Simulation summary

crystal & symmetry & case & functional & remark & result \\
\hline
hydroxylated monoclinic ZrO₂(1̄11) with 4.5 bridging OH per nm² & - & ordered monolayer of the silanetriol C8H20O3Si (O-H* + R-Si(OH)3 → O-Si(OH)2R* + H2O, R = octyl) & optB88-vdW on rev-vdW-DF2 geometries & not checked against measurements; the silanes aren't cross-linked; a small difference, which magnifies errors; at one density or more, includes a rearrangement of the surface; at one density or more, protons moved, so the layer isn't quite the equation's product & reaction energy per added molecule (on going from 2.25 to 4.51 per nm², negative if favourable) -1.5 eV \\
SrTiO₃ in non-crystalline form & - & reaction Sr-O + HCl → Sr-Cl + H-O of one molecule with one Sr-O bond, at one typical 2.48 Å bond of the attacked SrO6 unit, leaving-group O attached to 1 Ti and 3 Sr, its other bonds at 99°, 110° and 149° to this one & PBE0-D3(BJ) on r2SCAN+rVV10 geometries & the same calculation in r2SCAN+rVV10 missed its lab check on reaction energies; a learned potential made the glass; other bonds change too; the search is unsure in glasses with a metal; the molecule falls apart with no barrier; the attacked bond doesn't fully break & reaction energy (from the free gas and the empty glass, negative if favourable) -0.41 eV \\
amorphous indium gallium zinc oxide with an atomic ratio of In:Ga:Zn = 1:1:4 & - & Zn atom (bonded to 4 O; 3.11 Å from the defect) at interstitial H (charge +1; as a hydroxyl; nearest metals Zn at 2.3 Å, Ga at 2.4 Å, Zn at 2.5 Å, Ga at 2.6 Å and Zn at 3.1 Å) & r²SCAN & not checked against measurements; a learned potential made the glass; includes a lasting rearrangement of the glass; without the cell's charged background, about 0.2 eV higher per unit of positive charge; with the core hole its sign may differ & initial-state Zn 1s binding-energy shift (relative to its element's mean in the defect-free film) 0.16 eV; initial-state Zn 1s binding-energy shift (relative to the same atom without the defect) 0.03 eV \\
W₂C (tungsten semicarbide) & P3̄1m & Os(C) center, most stable of the symmetry-inequivalent sites & r²SCAN & not checked against measurements & solution energy (against bulk Os and diamond) 5.03 eV \\